Computed values

SnPbGe₂Te₆ in P312 (+0.5% biaxial strain in the (0001) plane) was studied in rVV10, where its density of states within about 0.2 eV of the Fermi level equals 0.484 states/eV per atom, its energy relative to the unstrained cell equals 0.346 meV/atom and its mean in-plane stress, positive in tension equals 0.280 GPa.